Calculated properties

Mg$_2$Pd$_3$Au$_3$ (Pmm2, No. 25), 1/1 SL by LAK => density of electronic states g(E) within roughly 0.4 eV on either side of the Fermi level 0.311 states/eV per atom
L12 MnNi$_3$ (Pm$\bar{3}$m, No. 221) by r²SCAN+rVV10 => density of electronic states g(E) within roughly 0.4 eV on either side of the Fermi level 0.653 states/eV per atom, spin polarization near E$_F$ -25.48 %, max. atomic spin moment m$_s$ 3.603 Bohr magnetons [expt.: ordered moment = 3.15 μB (for Mn, atomically ordered alloy, approximate value)]
YbPt$_2$As$_2$ (Fmmm, No. 69) by MS-B86bl => density of electronic states g(E) within roughly 0.4 eV on either side of the Fermi level 0.436 states/eV per atom
Cu$_2$Ni$_2$InSb (P$\bar{4}$m2, No. 115), 2/2 SL by DFT (r2SCAN) => density of electronic states g(E) within roughly 0.4 eV on either side of the Fermi level 0.630 states/eV per atom
GdLuCu2Si2 (P-3m1), 1 + 1 superlattice by DFT-PBEsol => density of electronic states g(E) within roughly 0.4 eV on either side of the Fermi level 0.430 states/eV per atom, spin polarization near E$_F$ 3.64 %, max. atomic spin moment m$_s$ 6.819 Bohr magnetons
LiSmTe$_2$ (R$\bar{3}$m, No. 166) by DFT-PBEsol => density of electronic states g(E) within roughly 0.4 eV on either side of the Fermi level 2.102 states/eV per atom, spin polarization near E$_F$ 86.90 %, max. atomic spin moment m$_s$ 5.292 Bohr magnetons
Mn$_4$Al$_2$InGa (P4/mmm, No. 123), 1/1 SL by PBEsol+SOC => density of electronic states g(E) within roughly 0.4 eV on either side of the Fermi level 0.562 states/eV per atom, max. atomic spin moment m$_s$ 2.412 Bohr magnetons, maximum magnitude of the site-projected orbital moment 0.023 Bohr magnetons
Cu$_3$Ag$_3$In$_2$ (R$\bar{3}$m, No. 166), 2/2 SL by DFT (LDA) => density of electronic states g(E) within roughly 0.4 eV on either side of the Fermi level 0.303 states/eV per atom